DFT results

- VSrHTeO$_{6}$ (space group P2$_{1}$/c): DFT (r2SCAN) 3d orbital population per V atom (occupied states) 3.0, DOS-weighted average of E − E$_{VBM}$ over occupied V 3d states -2.94 eV, 1s orbital population per H atom (occupied states) 0.3, DOS-weighted average of E − E$_{VBM}$ over occupied H 1s states -6.02 eV, 5s orbital population per Te atom (occupied states) 1.4, DOS-weighted average of E − E$_{VBM}$ over occupied Te 5s states -7.74 eV
- AgPd$_{8}$ (space group I4/mmm): DFT (r2SCAN) magnetisation μ$_{0M}$ 0.16 T, spin polarisation at the Fermi level -25 %
- In$_{5}$Ba$_{4}$ (space group P6$_{3}$/mmc): DFT (r2SCAN) magnetisation μ$_{0M}$ 0.029 T, spin polarisation at the Fermi level -2 %
- Sc$_{3}$Ca$_{2}$Sb$_{4}$ (space group P2$_{1}$/c): r2SCAN+rVV10 magnetization M 0.10 Bohr magnetons per atom
- Ga$_{3}$Pd$_{5}$ (space group Pbam): DFT (r2SCAN) Pd 4d partial density of states at the Fermi level per eV per Pd atom 0.31, Ga 4s partial density of states at the Fermi level per eV per Ga atom 0.047, Ga 4p partial density of states at the Fermi level per eV per Ga atom 0.39
- SnInIrCa (space group Amm2): DFT (r2SCAN) principal component of the electric field gradient at the indium site 12.1 ×10²¹ V/m², electric field gradient asymmetry η at the indium nucleus 0.21, In NQCC (absolute value) 226 MHz, highest nuclear quadrupole resonance frequency of indium 37.5 MHz, principal component of the electric field gradient at the tin site 13.8 ×10²¹ V/m², electric field gradient asymmetry η at the tin nucleus 0.34
- TlRbSiS$_{3}$ (space group C2/m): r2SCAN+rVV10 shifted to the HSE06 gap long-wavelength refractive index 2.20, ion-clamped dielectric constant 4.84, RI at 589 nm 2.31, Δn (long-wavelength limit) 0.142, birefringence (λ = 589 nm) 0.176, constringence 14
- RhCe$_{4}$Br$_{5}$ (space group C2/m): r2SCAN+U average Bader volume of Ce 24.0 Å³, average Bader volume of Rh 32.6 Å³, average Bader volume of Br 37.8 Å³